Computed values

Ba2CeNiO5 (No. 36)
functional: r²SCAN+U
electron DOS mass mde: 17 m_0
conduction-band effective DOS at 300 K: 1.8e+21 cm⁻³
splitting between the lowest CB and the next like-spin CB: 0.00 eV
hole effective mass: 4.5 m_0
mdh*: 6.5 m_0
effective density of states in the valence band at 300 K: 4.2e+20 cm⁻³

MgCrP2O7 (No. 5)
functional: r²SCAN+U
electron DOS mass mde: 5.9 m_0
conduction-band effective DOS at 300 K: 3.6e+20 cm⁻³
splitting between the lowest CB and the next like-spin CB: 1.53 eV
hole effective mass: 14 m_0
mdh*: 11 m_0
effective density of states in the valence band at 300 K: 9e+20 cm⁻³

FeAlF5 (Immm)
functional: r²SCAN+U
electron DOS mass mde: 45 m_0
conduction-band effective DOS at 300 K: 7.6e+21 cm⁻³
splitting between the lowest CB and the next like-spin CB: 0.21 eV
mdh*: 35 m_0
effective density of states in the valence band at 300 K: 5.3e+21 cm⁻³
valence-band separation Ev1 − Ev2 within the VBM spin channel: 1.90 eV

AcAu3Sc4O12 (No. 204)
functional: r2SCAN
electron DOS mass mde: 3.0 m_0
conduction-band effective DOS at 300 K: 1.3e+20 cm⁻³
energy difference between the first and second conduction bands: 0.00 eV
hole effective mass: 1.7 m_0
mdh*: 8.9 m_0
effective density of states in the valence band at 300 K: 6.7e+20 cm⁻³

LaCe(AsO4)2 (No. 119)
functional: r²SCAN+U
electron DOS mass mde: 16 m_0
conduction-band effective DOS at 300 K: 1.5e+21 cm⁻³
splitting between the lowest CB and the next like-spin CB: 0.02 eV
energy separation to the opposite-spin conduction band minimum: 0.03 eV
mdh*: 24 m_0
effective density of states in the valence band at 300 K: 3e+21 cm⁻³

ordered KI0.25Br0.75 (No. 221)
functional: r²SCAN+rVV10
electron DOS mass mde: 0.37 m_0
conduction-band effective DOS at 300 K: 5.7e+18 cm⁻³
energy difference between the first and second conduction bands: 0.98 eV
hole effective mass: 2.7 m_0
mdh*: 4.8 m_0
effective density of states in the valence band at 300 K: 2.7e+20 cm⁻³

MgPaSbO6 (No. 163)
functional: r2SCAN
electron DOS mass mde: 5.2 m_0
conduction-band effective DOS at 300 K: 3e+20 cm⁻³
energy difference between the first and second conduction bands: 0.03 eV
hole effective mass: 2.1 m_0
mdh*: 8.1 m_0
effective density of states in the valence band at 300 K: 5.8e+20 cm⁻³

C10H12O2S4W (No. 2)
functional: r²SCAN+rVV10
electron DOS mass mde: 7.9 m_0
conduction-band effective DOS at 300 K: 5.6e+20 cm⁻³
energy difference between the first and second conduction bands: 0.01 eV
hole effective mass: 2.4 m_0
mdh*: 3.2 m_0
effective density of states in the valence band at 300 K: 1.4e+20 cm⁻³

ordered Sn0.8Ge0.2S (No. 79)
functional: r2SCAN
electron DOS mass mde: 1.9 m_0
conduction-band effective DOS at 300 K: 6.8e+19 cm⁻³
energy difference between the first and second conduction bands: 0.40 eV
hole effective mass: 0.34 m_0
mdh*: 1.2 m_0
effective density of states in the valence band at 300 K: 3.5e+19 cm⁻³

Ba3Sb2O8 (R-3m)
functional: r2SCAN
electron DOS mass mde: 0.44 m_0
conduction-band effective DOS at 300 K: 7.2e+18 cm⁻³
energy difference between the first and second conduction bands: 0.97 eV
hole effective mass: 2.5 m_0
mdh*: 3.2 m_0
effective density of states in the valence band at 300 K: 1.4e+20 cm⁻³

C6H10N8O8Zn3 (P21/c)
functional: r²SCAN+rVV10
electron DOS mass mde: 6.8 m_0
conduction-band effective DOS at 300 K: 4.5e+20 cm⁻³
energy difference between the first and second conduction bands: 0.00 eV
hole effective mass: 2.6 m_0
mdh*: 6.9 m_0
effective density of states in the valence band at 300 K: 4.6e+20 cm⁻³

Rb2CuBr2Cl2 (No. 64)
functional: r²SCAN+rVV10
electron DOS mass mde: 12 m_0
conduction-band effective DOS at 300 K: 1.1e+21 cm⁻³
splitting between the lowest CB and the next like-spin CB: 0.00 eV
hole effective mass: 1.3 m_0
mdh*: 1.5 m_0
effective density of states in the valence band at 300 K: 4.7e+19 cm⁻³

BaCo2Sn4O11 (No. 15)
functional: r²SCAN+U
electron DOS mass mde: 0.29 m_0
conduction-band effective DOS at 300 K: 4e+18 cm⁻³
splitting between the lowest CB and the next like-spin CB: 1.02 eV
hole effective mass: 3.2 m_0
mdh*: 3.9 m_0
effective density of states in the valence band at 300 K: 1.9e+20 cm⁻³

KAg2NbSe4 (No. 40)
functional: r²SCAN+rVV10
electron DOS mass mde: 2.6 m_0
conduction-band effective DOS at 300 K: 1e+20 cm⁻³
energy difference between the first and second conduction bands: 0.05 eV
hole effective mass: 1.4 m_0
mdh*: 2.6 m_0
effective density of states in the valence band at 300 K: 1e+20 cm⁻³

CsTlZrF6 (No. 149)
functional: r2SCAN
electron DOS mass mde: 1.9 m_0
conduction-band effective DOS at 300 K: 6.7e+19 cm⁻³
energy difference between the first and second conduction bands: 0.84 eV
hole effective mass: 11 m_0
mdh*: 13 m_0
effective density of states in the valence band at 300 K: 1.2e+21 cm⁻³

C9H8Cl2O (No. 14)
functional: r²SCAN+rVV10
electron DOS mass mde: 2.5 m_0
conduction-band effective DOS at 300 K: 1e+20 cm⁻³
energy difference between the first and second conduction bands: 0.00 eV
hole effective mass: 3.5 m_0
mdh*: 3.1 m_0
effective density of states in the valence band at 300 K: 1.4e+20 cm⁻³

Cm6TeO12 (No. 148)
functional: r2SCAN
electron DOS mass mde: 0.57 m_0
conduction-band effective DOS at 300 K: 1.1e+19 cm⁻³
splitting between the lowest CB and the next like-spin CB: 0.73 eV
hole effective mass: 11 m_0
mdh*: 11 m_0
effective density of states in the valence band at 300 K: 8.7e+20 cm⁻³

C10H18O3 (P-1)
functional: r²SCAN+rVV10
electron DOS mass mde: 6.2 m_0
conduction-band effective DOS at 300 K: 3.9e+20 cm⁻³
energy difference between the first and second conduction bands: 0.21 eV
hole effective mass: 24 m_0
mdh*: 14 m_0
effective density of states in the valence band at 300 K: 1.4e+21 cm⁻³

BaMgSiS4 (No. 11)
functional: r2SCAN
electron DOS mass mde: 2.4 m_0
conduction-band effective DOS at 300 K: 9.1e+19 cm⁻³
energy difference between the first and second conduction bands: 0.14 eV
hole effective mass: 1.2 m_0
mdh*: 2.4 m_0
effective density of states in the valence band at 300 K: 9.2e+19 cm⁻³

ZrPO4 (No. 8)
functional: r2SCAN
electron DOS mass mde: 3.1 m_0
conduction-band effective DOS at 300 K: 1.4e+20 cm⁻³
energy difference between the first and second conduction bands: 0.45 eV
hole effective mass: 3.0 m_0
mdh*: 5.4 m_0
effective density of states in the valence band at 300 K: 3.2e+20 cm⁻³

AgPdO(PO4) (No. 2)
functional: r2SCAN
electron DOS mass mde: 5.9 m_0
conduction-band effective DOS at 300 K: 3.6e+20 cm⁻³
splitting between the lowest CB and the next like-spin CB: 0.19 eV
hole effective mass: 6.1 m_0
mdh*: 7.4 m_0
effective density of states in the valence band at 300 K: 5e+20 cm⁻³

CsAs4O6I (P6/mmm)
functional: r²SCAN+rVV10
electron DOS mass mde: 0.47 m_0
conduction-band effective DOS at 300 K: 8.1e+18 cm⁻³
energy difference between the first and second conduction bands: 0.10 eV
hole effective mass: 0.98 m_0
mdh*: 3.5 m_0
effective density of states in the valence band at 300 K: 1.7e+20 cm⁻³

Zn2SiO5 (No. 44)
functional: r2SCAN
electron DOS mass mde: 0.53 m_0
conduction-band effective DOS at 300 K: 9.6e+18 cm⁻³
energy difference between the first and second conduction bands: 1.43 eV
hole effective mass: 9.1 m_0
mdh*: 13 m_0
effective density of states in the valence band at 300 K: 1.2e+21 cm⁻³

RbNaSeO3 (No. 164)
functional: r2SCAN
electron DOS mass mde: 1.9 m_0
conduction-band effective DOS at 300 K: 6.5e+19 cm⁻³
energy difference between the first and second conduction bands: 0.89 eV
hole effective mass: 4.6 m_0
mdh*: 14 m_0
effective density of states in the valence band at 300 K: 1.3e+21 cm⁻³